Dy(IO3)3 (space group P21/c, monoclinic)
functional: r2SCAN meta-GGA
Bader volume averaged over Dy sites: 13.2 Å^3
Bader volume averaged over I sites: 16.4 Å^3
Bader volume averaged over O sites: 15.0 Å^3

Hf4Co3Al16 (space group P4/mmm, tetragonal)
functional: r2SCAN meta-GGA
Bader volume averaged over Hf sites: 16.3 Å^3
Bader volume averaged over Co sites: 28.2 Å^3
Bader volume averaged over Al sites: 13.4 Å^3

Co5Zn2GeB2 (space group P4/mbm, tetragonal)
functional: r2SCAN meta-GGA
Bader volume averaged over Co sites: 10.6 Å^3
Bader volume averaged over Zn sites: 10.4 Å^3
Bader volume averaged over Ge sites: 12.7 Å^3
Bader volume averaged over B sites: 7.2 Å^3

ZrTi3N4 (space group Cmmm)
functional: r2SCAN meta-GGA
Bader volume averaged over Zr sites: 10.5 Å^3
Bader volume averaged over Ti sites: 8.0 Å^3
Bader volume averaged over N sites: 11.7 Å^3

FeCr2V3(PO4)6 (space group P1, triclinic)
functional: r²SCAN+U
Bader volume averaged over Fe sites: 7.5 Å^3
Bader volume averaged over Cr sites: 8.8 Å^3
Bader volume averaged over V sites: 7.8 Å^3
Bader volume averaged over P sites: 2.8 Å^3
Bader volume averaged over O sites: 14.7 Å^3

CaOsBr6 (space group C2/m)
functional: r²SCAN+rVV10
Bader volume averaged over Ca sites: 13.9 Å^3
Bader volume averaged over Os sites: 15.4 Å^3
Bader volume averaged over Br sites: 37.4 Å^3

Hf2NbAl (space group P4/mmm, tetragonal)
functional: r2SCAN meta-GGA
Bader volume averaged over Hf sites: 17.7 Å^3
Bader volume averaged over Nb sites: 21.9 Å^3
Bader volume averaged over Al sites: 20.0 Å^3

ScZrRhZn (space group P4mm, tetragonal)
functional: r2SCAN meta-GGA
Bader volume averaged over Sc sites: 11.1 Å^3
Bader volume averaged over Zr sites: 14.9 Å^3
Bader volume averaged over Rh sites: 23.9 Å^3
Bader volume averaged over Zn sites: 21.0 Å^3

MgPdZn4 (space group F-43m)
functional: r2SCAN meta-GGA
Bader volume averaged over Mg sites: 5.9 Å^3
Bader volume averaged over Pd sites: 21.9 Å^3
Bader volume averaged over Zn sites: 14.8 Å^3

BaIr2P2 (space group C2/c, monoclinic)
functional: r2SCAN meta-GGA
Bader volume averaged over Ba sites: 25.1 Å^3
Bader volume averaged over Ir sites: 21.2 Å^3
Bader volume averaged over P sites: 16.2 Å^3

Sr5SnSi2 (space group I4/mcm, tetragonal)
functional: r2SCAN meta-GGA
Bader volume averaged over Sr sites: 23.6 Å^3
Bader volume averaged over Sn sites: 71.1 Å^3
Bader volume averaged over Si sites: 42.0 Å^3

SrMg2AuGa (space group I4mm, tetragonal)
functional: r2SCAN meta-GGA
Bader volume averaged over Sr sites: 20.5 Å^3
Bader volume averaged over Mg sites: 8.6 Å^3
Bader volume averaged over Au sites: 42.8 Å^3
Bader volume averaged over Ga sites: 38.9 Å^3

PtS2Cl6 (space group P-1, triclinic)
functional: r²SCAN+rVV10
Bader volume averaged over Pt sites: 20.8 Å^3
Bader volume averaged over S sites: 18.0 Å^3
Bader volume averaged over Cl sites: 27.5 Å^3

Pd8SbTe2 (space group C2/m, monoclinic)
functional: r2SCAN meta-GGA
Bader volume averaged over Pd sites: 16.4 Å^3
Bader volume averaged over Sb sites: 17.4 Å^3
Bader volume averaged over Te sites: 20.4 Å^3

Sc2Ti3Si4 (space group P21/c)
functional: r2SCAN meta-GGA
Bader volume averaged over Sc sites: 11.3 Å^3
Bader volume averaged over Ti sites: 11.1 Å^3
Bader volume averaged over Si sites: 23.0 Å^3

C13H14AgBF4N2S2 (space group P-1, triclinic)
functional: r²SCAN+rVV10
Bader volume averaged over F sites: 15.8 Å^3